orthorhombic FeNi4 (Immm) | r²SCAN | site moments (Fe): 3.03 μB
tetragonal Rb4NaCuO2Se (P4/mmm) | HSE06 | calculated band gap: 2.3 eV
orthorhombic Eu5In2Sb6 (Pbam), 121Sb Mössbauer parameters | r²SCAN+rVV10 | mean isomer shift against InSb: 0.52 mm/s
orthorhombic germanium ditelluride (GeTe2) (Fdd2) | r²SCAN+rVV10 shifted to the HSE06 gap | refractive index at 589 nm (along a): 3.94 | refractive index at 589 nm (along b): 3.93 | refractive index at 589 nm (along c): 3.64
tetragonal GdCo2SiP (I4mm) | r²SCAN | magnetisation: 1.36 T | spin polarisation at Fermi level: 10 %
monoclinic RbBiAuCl6 (C2) | r²SCAN+rVV10 | net moment: 0.0 μB per atom
rhombohedral Sc3Ni8Al (R3m) | r²SCAN | nearest neighbours (Ni–Ni): 2.37 Å | nearest neighbours (Ni–Al): 2.72 Å | nearest neighbours (Sc–Ni): 2.73 Å
hexagonal Ir2Sn3 (P63/mmc) | r²SCAN | plasma frequency: 5.20 eV | rms Fermi velocity: 8.26 ×10⁵ m/s | resistivity times mean free path: 15.4 ×10⁻¹⁶ Ω m² | lowest plasma frequency: 3.30 eV | highest plasma frequency: 5.92 eV | resistivity times mean free path along best axis: 11.9 ×10⁻¹⁶ Ω m²
tetragonal Ac3Ta2O2N5 (I4/mmm) | r²SCAN | distance to the next valence band: 0.00 eV
orthorhombic ordered Na0.5Li0.5TlTe (Ibam) | r²SCAN+rVV10 | electrons per atom (filled shells, Tl 6s): 1.9 | band centre from the valence band top (filled shells, Tl 6s): -4.82 eV | electrons per atom (filled shells, Tl 6p): 1.1 | electrons per atom (filled shells, Te 5s): 1.8 | band centre from the valence band top (filled shells, Te 5s): -10.11 eV | electrons per atom (filled shells, Te 5p): 4.8
monoclinic Na2MgZrSe4 (P2/m) | r²SCAN | volume: 23 Å³ per atom
C10H12CoNO7P (P-1) | r²SCAN+rVV10 | elastic constant (C24): -11.6 GPa | elastic constant (C25): 4.9 GPa | elastic constant (C26): 0.3 GPa | elastic constant (C34): -18.7 GPa | elastic constant (C35): 7.2 GPa | elastic constant (C36): -1.0 GPa
Sr2Cu4AuSb3 (P-4m2) | r²SCAN | mean Bader charge (Sr): 1.43 e | mean Bader charge (Cu): -0.08 e | mean Bader charge (Au): -0.71 e | mean Bader charge (Sb): -0.61 e
orthorhombic Y2Pd3 (Immm) | r²SCAN | energy of formation: -0.9 eV per atom
monoclinic Zr5O2N5 (C2/m) | r²SCAN | plasma frequency: 2.82 eV | rms Fermi velocity: 6.54 ×10⁵ m/s | resistivity times mean free path: 41.1 ×10⁻¹⁶ Ω m² | lowest plasma frequency: 1.34 eV | highest plasma frequency: 4.24 eV | resistivity times mean free path along best axis: 18.7 ×10⁻¹⁶ Ω m²
monoclinic Ca4RuIn (C2/c) | r²SCAN | states at the Fermi level per eV per atom of its element (Ca 3d): 0.21 | states at the Fermi level per eV per atom of its element (Ru 4d): 0.71 | states at the Fermi level per eV per atom of its element (In 5s): 0.016 | states at the Fermi level per eV per atom of its element (In 5p): 0.54
orthorhombic La5In (Cmmm) | r²SCAN | energy of formation: -0.2 eV per atom
monoclinic TiTaF (Cm) | r²SCAN+rVV10 | colour CIELAB (L*): 74 | colour CIELAB (a*): -2 | colour CIELAB (b*): -3 | colour CIELAB (C*): 3
monoclinic Ra2CaPuO6 (C2/m) | r²SCAN+U | energy above hull: 0.0 meV/atom | density: 8.29 g/cm³
trigonal LiTlMoBr6 (P-3) | r²SCAN+U+rVV10 | electron density of states mass: 4.7 m_e | effective density of conduction states at 300 K: 2.5e+20 per cm³ | distance to the next conduction band of its spin: 2.21 eV | hole mass: 4.8 m_e | hole density of states mass: 9.3 m_e | effective density of valence states at 300 K: 7.1e+20 per cm³
orthorhombic LaPtGeSi (Cmcm) | r²SCAN | volume: 20 Å³ per atom
hexagonal ScCoSb (P-62m) | r²SCAN | resistivity times mean free path along worst axis: 89.1 ×10⁻¹⁶ Ω m²
cubic TaCoNiZn (F-43m) | r²SCAN | energy of formation: -0.2 eV per atom
hexagonal Ti6PdSb2 (P-62m) | r²SCAN | plasma frequency: 2.92 eV | rms Fermi velocity: 2.75 ×10⁵ m/s | resistivity times mean free path: 16.3 ×10⁻¹⁶ Ω m² | lowest plasma frequency: 1.40 eV | highest plasma frequency: 4.65 eV | resistivity times mean free path along best axis: 6.52 ×10⁻¹⁶ Ω m²